| crystal | space group | functional | net magnetic moment [μB per atom] |
|---|---|---|---|
| triclinic RhSrF6 | No. 2 | r²SCAN | 0.12 |
| triclinic NiW3P6O24 | No. 1 | r²SCAN+U | 0.00 |